Simulation summary

## 2H-AlN, B–B complex (BAl–BAl), charge -1, spin 1/2, about C1 symmetry, nucleus: Al with 4 N at 1.89 to 1.94 Å, 2.47 Å from the atom with the most spin
DD-PBE0 on HSE06 geometries results
remark: this charge is never the stable one; the isotropic part lacks core polarization
a_iso(²⁷Al): -9.70 MHz
²⁷Al dipolar hyperfine coupling b (A_∥ = a_iso + 2b): 6.40 MHz

## alpha-Al2O3 (space group R-3c), Ca–H complex (Ca_Al–H_i), charge +1, spin 1/2, about C1 symmetry, nucleus: Al with 6 O at 1.79 to 2.24 Å, 2.24 Å from the atom with the most spin
hybrid DFT (HSE06) results
remark: the isotropic part lacks core polarization
a_iso(²⁷Al): -21.1 MHz
²⁷Al dipolar hyperfine coupling b (A_∥ = a_iso + 2b): 0.42 MHz